LaPtGe2 (space group Immm) was studied in r2SCAN meta-GGA, where its theoretical band gap equals 0.00 eV.

α-Mg2O4Si was studied in r2SCAN meta-GGA, where its theoretical band gap equals 5.66 eV. Experimentally, Mg2O4Si (Pnma) has a band gap of 8.8 eV (forsterite, 298 K, approximate value).